{"compound": "gas-phase reaction Hf(nPr)(OMe)3 → HfH(OMe)3 + propene", "method": "r2SCAN-D4//PBE0-D3(BJ)", "remark": "not checked against measurements", "reaction enthalpy change, ΔH_rxn (298 K) [kJ/mol]": 111.1}
{"compound": "Si0.5Ge0.5(100)-(2×1), with one H on each dimer atom", "system": "etch step (*Ge)2Ge(OH)2 + H2O(g) → (*Ge)Ge(OH)3 + *GeH (H2O breaking the Ge-Ge back bond; once the site has reacted with 1 H2O), cell area 1.22 nm²", "method": "RPBE//r2SCAN+rVV10", "remark": "not checked against measurements; one random arrangement of the alloy", "adsorption energy E_ads prior to reaction, with negative values for exothermic adsorption [eV]": -0.19, "reaction energy with the separated reactants as the zero of energy [eV]": 0.61}